DFT results

a-Al0.57Ge0.31Y0.12O1.655 by r2SCAN+rVV10 (remark: a learned potential made the glass) => density 3.934 g/cm^3, elastic modulus 115.200 GPa, average number of nearest neighbors per cation 4.796, average bond length d_avg 1.891 Å, ΔEf -2.777 eV atom⁻¹
a-Hf0.82Ta0.18O2.09 by r2SCAN+rVV10 (remark: a learned potential made the glass) => density 9.225 g/cm^3, elastic modulus 136.854 GPa, average number of nearest neighbors per cation 6.343, average bond length d_avg 2.087 Å, ΔEf -3.579 eV atom⁻¹
a-Sb43Se28Si19Te10 by r2SCAN+rVV10 (remark: a learned potential made the glass) => density 4.93 g/cm^3
amorphous Zr58Hf15Sc14Ta13 oxide by r2SCAN+rVV10 (remark: a learned potential made the glass) => density 6.33 g/cm^3
amorphous Hf68Zr17Al10Si5 oxynitride with 20% N by r2SCAN+rVV10 (remark: a learned potential made the glass) => density 8.12 g/cm^3
a-Ti0.59La0.41O1.795 by r2SCAN+rVV10 (remark: a learned potential made the glass) => density 5.02 g/cm^3
a-Ge10Sb8Te82 by r2SCAN+rVV10 (remark: a learned potential made the glass) => density 5.679 g/cm^3, elastic modulus 19.460 GPa, average coordination number 2.447, average bond length d_avg 2.800 Å, ΔEf 0.085 eV atom⁻¹
a-Ge9Se19Si12Te60 by r2SCAN+rVV10 (remark: a learned potential made the glass) => density 4.830 g/cm^3, elastic modulus 16.669 GPa, average coordination number 2.493, average bond length d_avg 2.575 Å, ΔEf -0.044 eV atom⁻¹